* O$_4$Pb$_2$Sn [#1], +1.5% biaxial strain in the (001) plane: rVV10 calculated direct band gap 1.790 eV
* Re4S3Se5 [No. 156], using the W4S3Se5 cell parameters: r2SCAN+D3(BJ) minimum optical phonon frequency ω$_{min}$ at the Γ point (imaginary modes negative) 13.23 cm⁻¹